First-principles data

## rutile TiO2, +1% biaxial strain in the (001) plane
PBE0 results
calculated E_gap: 4.09 eV
observed: unstrained TiO2 (rutile, P42/mnm): band gap 3.05 eV (approximate)